Simulation summary

Task: estimate the revTPSS result for Cl4KRb2Tl (P2/m).
Answer: mean electron mass 0.67 electron masses

Task: estimate the r²SCAN result for MgN4Sc2Sn (I-42m).
Answer: mean electron mass 0.35 electron masses

Q: What does GGA-PBEsol give for F6PRb (C2/m)?
A: The mean electron mass is 0.61 electron masses.

Task: estimate the GGA-PBEsol result for Ca2LaSe6Ta (R-3) (remark: doubtful).
Answer: mean electron mass 0.41 electron masses